Mo4Ir in I4/m
functional: PET-OMat-S (machine-learned potential)
volume: 15.6 Å³/atom